Computed values

AcOH(10-10) surface (R-3m, no. 166) (6.0 Å thick) was studied in BEEF-vdW, where its ionization potential equals 4.2 eV.
KLi2SbSe4(100) surface (I-42m, no. 121) (7.0 Å thick) was studied in DFT-r2SCAN, where its ionization potential equals 6.1 eV.
GaNbO4(010) surface (Pnc2, no. 30) (4.7 Å thick) was studied in DFT-HSE06, where its ionization potential equals 9.8 eV.
Within PBEsol+D3, a 2D sheet of ordered Ga0.5Al0.5Se0.5S0.5 (P3m1, no. 156) (thickness of 4 layers) (remark: doubtful) is found to have an ionization potential of 4.2 eV.